DFT results

amorphous InGaZnO4 (cooled at 3 K/ps) was studied in DFT-HSE06 (remark: a learned potential made the glass; not checked against measurements), where its mean effective mass of electrons equals 0.260 mₑ.